Simulation summary

r2SCAN+rVV10 gives CsSmZnTe3 in Cmcm a specific isochoric heat capacity cv at T = 298 K of 0.200 J/(g K).

DFT-r2SCAN gives diopside (CaMgSi2O6) in C2/c a specific isochoric heat capacity cv at T = 298 K of 0.760 J/(g K).

DFT-r2SCAN gives Ba2As2O5 in P21/c a specific isochoric heat capacity cv at T = 298 K of 0.371 J/(g K).

r2SCAN+rVV10 predicts that β-K2SO4-type Cs2ZnCl4 has a specific isochoric heat capacity cv at T = 298 K of 0.354 J/(g K).

r2SCAN+rVV10 gives orthorhombic GaRhSe3 in Pnma, #62 a specific isochoric heat capacity cv at T = 298 K of 0.284 J/(g K).

DFT-r2SCAN predicts that NaCuO in I4/mmm has a specific isochoric heat capacity cv at T = 298 K of 0.616 J/(g K).

DFT-r2SCAN gives tetragonal RbTcF8 in P4/nmm, #129 a specific isochoric heat capacity cv at T = 298 K of 0.591 J/(g K).

DFT-r2SCAN predicts that alpha-Mg4B2S6O25 has a specific isochoric heat capacity cv at T = 298 K of 0.777 J/(g K).

DFT-r2SCAN gives orthorhombic CaLuO(BO3) in Pnma, #62 a specific isochoric heat capacity cv at T = 298 K of 0.420 J/(g K).

DFT-r2SCAN gives trigonal CaMg2N2 in P-3m1, #164 a specific isochoric heat capacity cv at T = 298 K of 0.833 J/(g K).

r2SCAN+rVV10 gives rhombohedral Ba2NBr in R-3m, #166 a specific isochoric heat capacity cv at T = 298 K of 0.260 J/(g K).

r2SCAN+U predicts that Bi2NiGaO6 in R3 has a specific isochoric heat capacity cv at T = 298 K of 0.321 J/(g K).

DFT-r2SCAN predicts that tetragonal CaF2 in P4_2/mnm, #136 has a specific isochoric heat capacity cv at T = 298 K of 0.839 J/(g K).

r2SCAN+rVV10 predicts that cubic Cs2NpBr6 in Fm-3m, #225 has a specific isochoric heat capacity cv at T = 298 K of 0.224 J/(g K).

DFT-r2SCAN gives monoclinic SrCuP2O7 in P2_1/c, #14 a specific isochoric heat capacity cv at T = 298 K of 0.561 J/(g K).

DFT-r2SCAN gives monoclinic P2Te2O9 in Cc, #9 a specific isochoric heat capacity cv at T = 298 K of 0.475 J/(g K).

DFT-r2SCAN predicts that stannite-type CuZn2GaS4 has a specific isochoric heat capacity cv at T = 298 K of 0.457 J/(g K).

r2SCAN+U gives triclinic Fe12O13 in P1, #1 a specific isochoric heat capacity cv at T = 298 K of 0.587 J/(g K).

r2SCAN+rVV10 predicts that orthorhombic Sr3GaP3 in Cmce, #64 has a specific isochoric heat capacity cv at T = 298 K of 0.384 J/(g K).

r2SCAN+U gives orthorhombic Co7O2(AsO6)(AsO4) in Imma, #74 a specific isochoric heat capacity cv at T = 298 K of 0.530 J/(g K).

DFT-r2SCAN gives Cu2HgSiSe3S in Cm a specific isochoric heat capacity cv at T = 298 K of 0.296 J/(g K).

r2SCAN+rVV10 gives orthorhombic Ag3NbTe2S2 in Cmm2, #35 a specific isochoric heat capacity cv at T = 298 K of 0.255 J/(g K).

r2SCAN+rVV10 predicts that rock salt SrS in Fm-3m, #225 has a specific isochoric heat capacity cv at T = 298 K of 0.394 J/(g K).

DFT-r2SCAN gives monoclinic Al2GeO4(OH)2 in C2/c, #15 a specific isochoric heat capacity cv at T = 298 K of 0.734 J/(g K).

DFT-r2SCAN predicts that scheelite-type AgTcO4 has a specific isochoric heat capacity cv at T = 298 K of 0.427 J/(g K).

r2SCAN+U predicts that monoclinic Fe2V(PO4)3 in C2/c, #15 has a specific isochoric heat capacity cv at T = 298 K of 0.656 J/(g K).

DFT-r2SCAN predicts that rhombohedral Ag3NSeO3 in R3c, #161 has a specific isochoric heat capacity cv at T = 298 K of 0.347 J/(g K).

r2SCAN+rVV10 predicts that β-V2O5 in P2_1/m, #11 has a specific isochoric heat capacity cv at T = 298 K of 0.681 J/(g K).

DFT-r2SCAN gives monoclinic AgScSeS in Cm, #8 a specific isochoric heat capacity cv at T = 298 K of 0.357 J/(g K).

r2SCAN+U gives tetragonal RbK2Mn2F7 in I4/mmm, #139 a specific isochoric heat capacity cv at T = 298 K of 0.674 J/(g K).

DFT-r2SCAN gives triclinic CuSeO4 in P-1, #2 a specific isochoric heat capacity cv at T = 298 K of 0.527 J/(g K).

DFT-r2SCAN gives Cd2(SO4)(OH)2 in C2/c a specific isochoric heat capacity cv at T = 298 K of 0.493 J/(g K).